r2SCAN predicts that Rh2CuBi6 (Cm) has a magnetic moment of 0.00 μB per atom.